First-principles data

Crystal  Space group  System  Method  Remark  Result
orthorhombic HfO2  Pca2_1  Ta replacing Hf paired with H at an interstitial site, charge -3, spin 1/2, about C1 symmetry, nucleus: O with 3 Hf at 2.04 to 2.61 Å and 1 Ta at 2.11 Å, 2.11 Å from the atom with the most spin  r2SCAN on HSE06 geometries  the electron may be partly the host's own; the sign means little, as η is near 1  quadrupole coupling eQVzz/h of ¹⁷O 1.57 MHz
bare iridium (111) substrate  -  band of the Ir-F stretch of F bonded to Ir and Mo (2 modes per cell) at the reacting site after the step MoF6 → MoF5* + F*, cell covering 1.0 square nanometres  PBEsol  not checked against measurements; the product may have lower forms  infrared intensity (per cell, field normal to the surface) 7.0 km/mol
CH3N(CH)CHCH* dissociation into CH3NCH* and C2H2* on the Co/Si-terminated CoSi2(110) surface  -  -  optB88-vdW//rev-vdW-DF2  not checked against measurements  reaction energy (each species adsorbed separately) -0.45 eV
amorphous indium gallium zinc oxide with an atomic ratio of In:Ga:Zn = 3:1:1  -  H on metal at interstitial H (charge -1)  HSE06 on r2SCAN geometries  such values missed their lab check, which had only other elements; a learned potential made the glass; some sites aren't minima in HSE06; some sites include a lasting rearrangement of the glass; most sites probably have a lower form  size of the quadrupole coupling C_Q of ²H (mean over the 8 sites where it's bonded to 1 In and 1 Zn) 0.059 MHz
ordered Hf0.5Zr0.5O2  P-1  W replacing Hf, ordered alloy  r2SCAN  the spin is unsure  unpaired electrons (charge -4) 0.0
bare m-ZrO2(-111) surface  -  Si atom (bonded to H and 3 Cl, and to O of the surface) of intact adsorbed SiHCl3, surface concentration Γ = 0.75 nm⁻²  r2SCAN ΔSCF on r2SCAN+rVV10 geometries  not checked against measurements; at best metastable, as a reacted form is lower  core-level Si 2p3/2 binding-energy shift (relative to Si bonded to H and 3 Cl in gaseous SiHCl3) -1.52 eV; initial-state part of the Si 2p3/2 shift (relative to Si bonded to H and 3 Cl in gaseous SiHCl3) 0.08 eV; final-state (screening) part of the Si 2p3/2 shift (relative to Si bonded to H and 3 Cl in gaseous SiHCl3) -1.60 eV
h-BN  P63/mmc  Al on B's site next to N on B's site, at the measured lattice, charge -1, spin 1/2, about C1 symmetry  HSE06  this charge is never the stable one; a lower, rearranged state exists  net spin on all the Al atoms 0.25 electrons; net spin on all the B atoms 0.47 electrons; net spin on all the N atoms 0.28 electrons
amorphous In-Ga oxide (In:Ga = 1:1)  -  In atom (bonded to 5 O; to 6 O without the defect; 2.41 Å from the defect) at an O vacancy holding one H (charge -1; as H on metal; the missing O was bonded to 3 In and 1 Ga; nearest metals Ga at 1.5 Å, In at 2.4 Å, In at 2.4 Å, In at 2.5 Å and Ga at 3.6 Å)  HSE06 on r2SCAN geometries  such values missed their lab check, which had only other elements; a learned potential made the glass; it may ionize in a larger cell; metals trap two of the electrons, and in HSE06 such forms are almost never as stable as charge +1  quadrupole coupling C_Q of ¹¹⁵In 229 MHz
layered hexagonal GaN co-doped with 6.25 cat% Mg and 2.08 cat% W, held flat  -  unstressed, disorder represented by a single Ga44Mg3WN48 quasirandom cell  HSE06 on r2SCAN+rVV10 geometries  this method missed its lab check  calculated band gap (counting any defect levels) 2.4 eV
Be/Zr co-doped rocksalt GaN with 4.17% Be and 4.17% Zr on the cation sites  -  unstressed, disorder represented by a single Ga44Be2Zr2N48 quasirandom cell  r2SCAN  the same calculation in r2SCAN+rVV10 missed its lab check  energy relative to the wurtzite phase 855.7 meV per formula unit
cubic ordered Mg0.25Zn0.75Se  P-43m  Bi replacing Zn, ordered alloy  HSE06  -  distance from the Bi atom to its nearest neighbour, Se (charge +2) 2.71 Å; displacement of the Bi atom from the lattice site (charge +2) 0.01 Å; distance from the Bi atom to its nearest neighbour, Se (charge +1) 2.78 Å; displacement of the Bi atom from the lattice site (charge +1) 0.00 Å; distance from the Bi atom to its nearest neighbour, Se (charge 0) 2.79 Å; displacement of the Bi atom from the lattice site (charge 0) 0.69 Å
RhCl(CO)2* → Rh(CO)2* + Cl* on Rh(211) precovered with 10.3 B/nm²  -  1.07 nm² of surface per periodic cell  harmonic transition-state theory on optB88-vdW//rev-vdW-DF2  the same calculation in rev-vdW-DF2 missed its lab check on clean surfaces' barriers; may be too fast, as any rise to the separated fragments isn't counted  log10 of the reaction probability per collision from the gas (300 °C) 0.0
3C-SiC  F-43m  Ag replacing Si, 3C polytype, charge +1, spin 1, about C3v symmetry, nucleus: C with 3 Si at 1.88 Å and 1 Ag at 2.13 Å, 3.45 Å from the atom with the most spin  HSE06  -  principal ¹³C hyperfine value (smallest in size) 2.51 MHz; principal ¹³C hyperfine value (middle in size) 2.51 MHz; principal ¹³C hyperfine value (largest in size) -9.22 MHz; core-polarization part of the isotropic ¹³C hyperfine coupling 2.30 MHz
orthorhombic TiSi2  Cmcm  migration of the P interstitial, P substitutional on a Si site by kick-out in the ground state, highest saddle of [001] migration, P coordinated by 4 Si + 4 Ti, host Si atoms off their lattice sites  r2SCAN  rough, from a coarse k-mesh  relaxation volume 19.4 Å³
amorphous In-Ga oxide (In:Ga = 1:2)  -  O atom (bonded to 1 In and 2 Ga at 1.84 to 2.16 Å) (the lower in coupling of 2 such), defect-free, quenched sample 5  LAK on r2SCAN geometries  such values missed their lab check; a learned potential made the glass  quadrupole coupling C_Q of ¹⁷O 3.57 MHz
reaction Ni(tmeda)Cl2* → Ni(CH3N(CH2)CH2CH2N(CH3)CH3)Cl2* + H* on Ni/Si-terminated NiSi(111) precovered with 3.9 I per nm²  -  1.54 nm² cell, tmeda: tetramethylethylenediamine  rev-vdW-DF2  this method missed its lab check on clean surfaces' barriers; the barrier may be too high, as the path starts above the reactants' lowest state; the barrier may be too low, as DFT didn't follow the whole path  activation barrier from the adsorbed reactant 1.85 eV
added fluorine atom in amorphous Cu50Ta50  -  in one cell, at the highest saddle of the easiest endless path, with nearby atoms Cu 2.04, Ta 2.07, Ta 2.17, Cu 2.25 Å away  r2SCAN  a learned potential made the glass  Bader charge of F -0.81 e; rough partial volume of F 11.8 Å³; largest displacement of a host atom (one of Cu) 1.07 Å
second intermediate (Int2) for OH⁻ attack on Si(GeH3)(OH)2-GeH3 (a cluster representing SiGe) leading to Si–Ge bond rupture in water  -  4 further explicit waters, etchant at 1 mol/L, associative path; at this point: with the bond broken and a new group on the center  B3LYP-D4/C-PCM  -  Si-Ge distance (bond to the leaving group) 4.217 Å
bare AlN(10-10)  -  surface Al atom (bonded to 3 N, and to N of the adsorbate; 0.2 Å above the adsorbate-free surface's top heavy atom) beside the adsorbed product of the step SiH3(NiPr2) → SiH3* + NiPr2*, coverage 1.08 per nm²  r2SCAN ΔSCF on r2SCAN+rVV10 geometries  its lab check passed, but had no case like this; the product may have lower forms  core-level Al 2p3/2 binding-energy shift (relative to the substrate's own line) 0.71 eV; initial-state part of the Al 2p3/2 shift (relative to the substrate's own line) 0.61 eV; final-state (screening) part of the Al 2p3/2 shift (relative to the substrate's own line) 0.10 eV
diamond-cubic Ge  Fd-3m  Bi on Ge's site next to P on Ge's site, at the measured lattice, charge +1, spin 1/2, about Cs symmetry, nucleus: Ge with 4 Ge at 2.44 to 2.45 Å, 8.35 Å from the atom with the most spin, mean of 2 alike  r2SCAN on HSE06 geometries  this charge is never the stable one  net spin on the atom (in its Voronoi cell) 0.019 electrons
GaAs:B (F-43m, N_B = 6.9×10²⁰ cm⁻³, 3.12% of Ga sites)  -  periodic dopants in charge state q = 0, undoped lattice parameters from r2SCAN, w/o SOC  TASK on r2SCAN geometries  not checked against measurements  number of free carriers per dopant in the host's bands 0.00
anti-aligned bilayer MgI2 under interlayer sliding (initial stacking AbC AcB, final stacking AbC BaC)  -  stacking written from the bottom layer up, anion sites capitalized  optB86b-vdW  the same calculation in r2SCAN+rVV10 missed its lab check; sensitive to the choice of valence shells  width of a shear domain wall (Frenkel-Kontorova model) 3.25 nm
the reaction CHCHCHCHCHCH* + O* → CHCHCHCHCCH* + OH* on W(110)  -  -  rev-vdW-DF2  this method missed its lab check  activation barrier from the separately adsorbed reactants 1.59 eV
amorphous indium gallium zinc oxide with an atomic ratio of In:Ga:Zn = 4:2:3  -  In atom (bonded to 5 O; 3.05 Å from the defect) at an O vacancy with one H 2.2 Å away (charge -1; as H on metal; the missing O was bonded to 1 In, 1 Ga and 2 Zn; the metals nearest to the vacant site are Zn at 1.4 Å, Ga at 1.5 Å, Zn at 2.0 Å, In at 2.4 Å and Zn at 3.4 Å)  r2SCAN  such values missed their lab check, which had only other elements; a learned potential made the glass; it may ionize in a larger cell; metals trap two of the electrons, and in HSE06 such forms are almost never as stable as charge +1  quadrupole coupling C_Q of ¹¹⁵In -192 MHz; field-gradient asymmetry η 0.74